Task: estimate the SCAN result for spinel ZnGa2O4 (space group Fd-3m, #227).
Answer: conduction-band effective mass 0.25 m_0